Crystal & Space group & Method & Magnetic moment [μ_B/atom] \\
\hline
HfTi2Se6 & R-3 & r²SCAN+D4 & 0.00 \\
SnPb₂Na & P4/mmm & r²SCAN+rVV10 & 0.00 \\
FeMn₂B₄ & Immm & DFT-r2SCAN & 1.04 \\
NiY₂BaO₅ & Immm & r²SCAN+U & 0.00 \\
claudetite I (arsenic(III) oxide) & - & HSE06+D3 & 0.00 \\
IrY & Pnma & DFT-r2SCAN & 0.00 \\
BiTl₃F₆ & R3 & r²SCAN+rVV10 & 0.00 \\
NiFeMn₂ & P4/mmm & DFT-r2SCAN & 0.48 \\